Computed values

r²SCAN+rVV10 gives the (201) CuGa5Se8 surface (space group C2) a surface energy of 0.60 J/m². DFT (r2SCAN) predicts that the (-111) Ca4Ti4O11 surface (space group P1) has a surface energy of 1.15 J/m². DFT (r2SCAN) gives the (010) Zr2O surface (space group Pbcn) a surface energy of 1.92 J/m². DFT (r2SCAN) predicts that the (001) AgAlGeSe4 surface (space group I-4) has a surface energy of 0.55 J/m². DFT (r2SCAN) gives the (120) surface of Co4Ir (space group I4/m) a surface energy of 2.57 J/m². DFT (r2SCAN) gives the (11-1) surface of Zr3ON (space group C2/m) a surface energy of 1.74 J/m². r²SCAN+rVV10 predicts that the (10-10) ordered Ga0.5Al0.5N surface (space group P3m1) has a surface energy of 2.33 J/m². r²SCAN+rVV10 predicts that the (01-18) ZrTa2C2 surface (space group R-3m) has a surface energy of 2.90 J/m².